| Formula | System | Method | Ge-Si Wiberg bond order (bond to the leaving group) | Central Ge atomic charge (IAO) [e] | IAO-derived partial atomic charge on the Si being displaced [e] | Ge-O WBO (bond being formed) |
|---|---|---|---|---|---|---|
| first transition state (TS1) in the aqueous reaction of H2O with Ge(SiH$_3$)(OH)$_2$-SiH$_3$ (SiGe model cluster, Ge-Si bond cleavage) | 2 further explicit waters, in pure water, direct path with no adduct; at this point: Ge-O forms and Ge-Si breaks | ωB97M-V/SMD//B3LYP-D4 | 0.19 | 1.25 | -0.23 | 0.55 |
| third transition state (TS3) in the aqueous H$_2$O$_2$ oxidation of the Ge-Si bond of the GeHF$_2$-SiH$_3$ cluster model of SiGe | 3 further explicit waters, etchant at 1 mol/L, multistep oxidation; at this point: Ge-O forms, O-O breaks and 2 H transfers | ωB97M-V/SMD//B3LYP-D4 | 0.22 | 0.78 | 0.92 | 0.19 |